Computed values

CaAl2HfO6 (R32) / DFT-PBE / density ρ: 6.036 g/cm3 / mean nearest-neighbour distance: 1.953 Å / a: 5.262 Å / unit-cell edge length c: 12.69 Å / mean distance d_avg of the 12 nearest atoms from the Ca site: 2.649 Å
SnReSe4 (P2/m) / rev-vdW-DF2 / density ρ: 7.400 g/cm3 / mean nearest-neighbour distance: 2.556 Å / a: 5.572 Å / unit cell dimension b: 3.629 Å / unit-cell edge length c: 6.899 Å / lattice angle β of the conventional cell: 92.92 deg
tetragonal ordered NaTa0.5Nb0.5O3 (P4/m, #83) / DFT-PBEsol / density ρ: 5.804 g/cm3 / mean nearest-neighbour distance: 2.084 Å / a: 5.484 Å / unit-cell edge length c: 3.956 Å / mean distance d_avg of the 4 nearest atoms from the Na site: 2.509 Å
V5HfCN5 (P3m1) / DFT-PBEsol / density ρ: 7.893 g/cm3 / mean nearest-neighbour distance: 2.059 Å / a: 2.959 Å / unit-cell edge length c: 14.30 Å / mean distance d_avg of the 6 nearest atoms from the V site: 2.060 Å
HfSi2C3 (P63mc) / DFT-PBE / density ρ: 6.097 g/cm3 / mean nearest-neighbour distance: 1.943 Å / a: 3.231 Å / unit-cell edge length c: 16.31 Å / mean distance d_avg of the 4 nearest atoms from the Hf site: 2.124 Å
TiSnS4 (I-4m2) / DFT-PBE / density ρ: 3.331 g/cm3 / mean nearest-neighbour distance: 2.447 Å / a: 4.928 Å / unit-cell edge length c: 12.10 Å / mean distance d_avg of the 3 nearest atoms from the S site: 2.505 Å
cubic MnW2Si (Fm-3m, #225) / DFT-PBEsol (remark: not the ground state) / density ρ: 13.74 g/cm3 / mean nearest-neighbour distance: 2.606 Å / a: 6.017 Å / mean distance d_avg of the 8 nearest atoms from the W site: 2.606 Å
orthorhombic ordered Ba0.5Sr0.5ZrO3 (Cmmm, #65) / DFT-PBEsol / density ρ: 5.868 g/cm3 / mean nearest-neighbour distance: 2.213 Å / a: 8.227 Å / unit cell dimension b: 8.277 Å / unit-cell edge length c: 4.184 Å / shortest Zr nearest-neighbor distance: 2.080 Å
triclinic Te4Se5 (P1, #1), ordering with P1 symmetry, 67% of pairs unlike / DFT-PBEsol / density ρ: 6.031 g/cm3 / mean nearest-neighbour distance: 2.596 Å / a: 6.875 Å / unit cell dimension b: 6.895 Å / unit-cell edge length c: 6.946 Å
tetragonal Mo2AuGa (P4/mmm, #123) / DFT-PBEsol / density ρ: 12.36 g/cm3 / mean nearest-neighbour distance: 2.731 Å / a: 2.731 Å / unit-cell edge length c: 8.260 Å / mean distance d_avg of the 13 nearest atoms from the Mo site: 2.878 Å
Mn2Fe5PtB4 (Pm) / DFT (LDA) / density ρ: 9.893 g/cm3 / mean nearest-neighbour distance: 2.056 Å / a: 5.059 Å / unit cell dimension b: 4.112 Å / unit-cell edge length c: 5.064 Å / lattice angle β of the conventional cell: 91.34 deg
hexagonal TlGaSeTe (P63mc, #186) / r2SCAN+D3(BJ) / density ρ: 6.566 g/cm3 / mean nearest-neighbour distance: 2.641 Å / a: 4.059 Å / unit-cell edge length c: 17.04 Å / mean distance d_avg of the 4 nearest atoms from the Tl site: 2.786 Å